First-principles data

When the band of the antisymmetric N-H stretch of NH2 bonded to Si (one mode per cell) at the reacting site after the step N-H* + HfCl4 → N-HfCl3* + HCl on β-Si3N4(0001) with NH2 and NH coverages of 6.0 and 6.0 nm⁻² (simulation cell of 1.5 nm²) is calculated with r²SCAN+rVV10 (remark: such values missed their lab check in r2SCAN+rVV10; the product may have lower forms), the harmonic wavenumber is 3641 cm-1, the anharmonic wavenumber (Morse estimate) is 3484 cm-1 and the harmonic wavenumber with D in place of H is 2685 cm-1.
When the aqueous cleavage of the Si-O bond of Si(OH)3-OSn(OH)3 (a cluster model of a silicate of Sn) by water (3 further explicit waters, in pure water, associative path) is calculated with r²SCAN-D4/SMD//B3LYP-D4 (remark: this method missed its lab check; the change with temperature is unreliable; the metal has fewer neighbors than in many solids, so may react far more easily than its film; the metal may hold too few waters; forms with a further bridge, which can be much lower, were left out), the log10 of the Eyring rate per bond in s⁻¹ (80 °C, in pure water) is 3.8 and the log10 of the Eyring rate per bond in s⁻¹ (160 °C, in pure water) is 5.6.
We ran HSE06 on interstitial N next to interstitial N in wurtzite AlN [P63mc] (charge -1, spin 1/2, about C1 symmetry, nucleus: N with 4 Al at 1.84 to 2.00 Å, 2.32 Å from the atom with the most spin) and found that its isotropic ¹⁴N hyperfine coupling a is 26.4 MHz, its axial ¹⁴N hyperfine coupling b (A∥ = a + 2b) is 5.24 MHz, its quadrupole coupling eQVzz/h of ¹⁴N is 0.60 MHz, its field-gradient asymmetry η is 0.75, its net spin on the atom (in its Voronoi cell) is 0.101 electrons and its net s spin on the atom (in its PAW sphere) is 0.010 electrons.
When a single nickel atom on the (0001) face of zirconium is calculated with r²SCAN+rVV10 (remark: this method missed its lab check on metal adatoms; the adatom is metastable, as it's lower once it enters or rearranges the surface; the slab's magnetism may be an artefact), the adsorption energy from the free atom (negative if bound) is -4.631 eV.
We ran r²SCAN on an O vacancy in the interfacial region between Al2O3 and the In-terminated InAs(001) substrate (3.2 Å into the amorphous Al2O3 from interface 2, the lower cation-terminated (001) face of InAs against Al2O3, at a site bonded to 3 Al) (remark: one site in one model; includes a wider rearrangement of the stack; a nearby site is lower; a lower state of another sort isn't counted; a lower structure may be missing; the same calculation in HSE06 missed its lab check) and found that its effective correlation energy U (charge +1) is -2.58 eV.
When the Sn_Si substitutional defect at the coincidence-site-lattice interface of Si-terminated CoSi2(111) with β-phase Si3N4(0001) (area per solute 0.49 nm², supercell with 4:1 surface cells, rotation angle 0°, in-plane strains in Si3N4 of -1.2% and -1.2%) is calculated with r²SCAN (remark: not checked against measurements; an idealized interface, with no sites tried inside the Si3N4; depends on the coverage, as the cell is narrow; the fracture surfaces are metastable; includes a transfer of charge that parted faces wouldn't have), the free-surface segregation energy from a substitutional site in bulk CoSi2 (negative if bound) (solute on the Si3N4 fracture surface) is -0.98 eV.
We ran r²SCAN on Al on Ga's site next to Zn on Ga's site in wurtzite GaN [P63mc] (net spin 1 μB at charge 0 and 0 μB at charge -1) (remark: depends on the cell's size; such energies were too low in their lab check) and found that its vertical emission energy if radiative (electron capture at charge 0) is 2.02 eV and its vertical photoionization energy (hole release from charge 0) is 0.34 eV.
We ran r²SCAN+rVV10 on tungsten(IV) selenide [#194] (2H, tensile loading ∥ [10-10], uniaxial stress state) and found that its gap between the layers (at 27.5% tensile strain) is 3.155 Å, its gap between the layers (at 30% tensile strain) is 3.142 Å and its gap between the layers (at 32.5% tensile strain) is 3.143 Å.